Computed values

| Compound | Symmetry | Case | observed | Theory | Remark | Result |
|---|---|---|---|---|---|---|
| Ga₆P₅As | Cm, monoclinic | - | - | PBE | - | cell parameter a 13.16 Å; lattice parameter b 3.918 Å; length of lattice vector c 11.12 Å; theoretical density 4.169 g/cm^3; average nearest-neighbor distance ⟨d_NN⟩ 2.334 Å; β (conventional cell) 115.7 ° |
| Sr₂TiRuO₆ | P4/mmm, tetragonal | biaxial ε_∥ = -3%, (001) plane | - | PBE | - | perpendicular strain ε_⊥ along the (001) normal 2.312 % |
| WMoRh6 | P-6m2 | - | - | MACE-MPA-0 (machine-learned potential) | - | formation energy from the elements -0.3 eV/atom |
| scheelite-type samarium(III) arsenate | - | -3.6% [100] uniaxial strain | - | r2SCAN | - | atomic volume 12 Å³/atom |
| Ga₃NPAs | P3m1, trigonal | - | - | PET-MAD-S 1.6 (machine-learned potential) | without LO-TO splitting | top zone-centre optical mode 588 1/cm |
| MoWS3Se | P3m1 | - | - | TPSS | doubtful: it includes the strain energy of another functional's geometry | formation energy from the elements -0.8 eV/atom |
| arsenopyrite (iron sulfarsenide) | - | biaxial ε_∥ = -1.5%, (001) plane | - | PBEsol | - | d_max from As to its first coordination shell 2.375 Å; perpendicular strain ε_⊥ along the (001) normal 0.595 % |
| Mg3Zn5O8 | Pm | Pm order with 46% unlike pairs | - | LDA | - | atomic volume 11 Å³/atom |
| InB₂As₃ | Cmc2₁, orthorhombic | at 16 GPa | - | r2SCAN | - | computed energy band gap 0.0 eV |
| ZnTi2P2Cl2 | Cm | - | - | r2SCAN | - | electronic DOS in a window of about ±0.2 eV centered on the Fermi energy 0.549 states/eV per atom |
| V₂W₃C₂N₃ | Pm, monoclinic | biaxial ε_∥ = -3%, (001) plane | - | LDA | - | cell parameter a 4.723 Å; lattice parameter b 2.659 Å; length of lattice vector c 7.543 Å; theoretical density 13.28 g/cm^3; average nearest-neighbor distance ⟨d_NN⟩ 2.065 Å; shortest W nearest-neighbour distance 2.091 Å |
| Sn₂Si₃Ge₅ | R3m, rhombohedral | - | - | PET-OMAD-S (machine-learned potential) | - | atomic volume 24 Å³/atom |
| Ge₄STe₃ | Pm, monoclinic | - | - | PBE | doubtful: it includes the strain energy of another functional's geometry | formation energy from the elements -0.1 eV/atom |
| alpha-iron(III) oxide | R3̄c, rhombohedral | - | ordered moment 5 μB (α, corundum, for Fe, approximate, neutron diffraction) | revPBE | doubtful: the run may have ended in a false, metastable or unconverged electronic or spin state | maximum spin magnetic moment on a single atom 3.596 Bohr magnetons |
| RbKTe₃ | Cmc2₁, orthorhombic | - | - | MACE-MPA-0 (machine-learned potential) | - | lowest ω_opt(Γ) (< 0 if imaginary) 33.46 1/cm |
| MgLa2TiO6 | P21/c | - | - | mBJ | - | computed E_g^dir 4.026 eV |
| ScB₇N₈ | Imm2, orthorhombic | - | - | PET-OMat-S (machine-learned potential) | doubtful: it includes the strain energy of another functional's geometry | formation energy from the elements -0.7 eV/atom |
| TiGeO₄ | P2₁/c, monoclinic | - | - | HSEsol | - | computed energy band gap 3.0 eV |
| CuZnS₂ | P4̄m2, tetragonal | biaxial ε_∥ = +2%, (110) plane | - | PBE | - | cell parameter a 3.719 Å; length of lattice vector c 5.551 Å; theoretical density 4.181 g/cm^3; average nearest-neighbor distance ⟨d_NN⟩ 2.307 Å; shortest Cu nearest-neighbour distance 2.294 Å; d_max from Cu to its first coordination shell 2.294 Å |
| Sr₂TiSnO₆ | P4/m, tetragonal | biaxial ε_∥ = -0.75%, (110) plane | - | rigid-ion Morse (force field) | doubtful | atomic volume 13 Å³/atom |
| Li₁₂Bi₄SO₁₁ | Amm2, orthorhombic | same cell size and shape as Li₁₂Au₄SO₁₁ | - | r2SCAN | - | electronic DOS in a window of about ±0.4 eV centered on the Fermi energy 0.216 states/eV per atom |
| SnSiO₄ | C222₁, orthorhombic | +2.4% [100] uniaxial strain, lateral dimensions fixed | - | HSE06@PBE | - | computed energy band gap 4.7 eV |
| Pt₃Ni₄ | Cm, monoclinic | ferromagnetically ordered | - | PBE | - | computed energy band gap 0.0 eV |
| CsBaClI₂ | Pmmm, orthorhombic | same cell size and shape as CsPbClI₂ | - | PBEsol | - | average nearest-neighbor distance ⟨d_NN⟩ 3.234 Å; ⟨d⟩ from the Ba site to its 2 NNs 2.772 Å |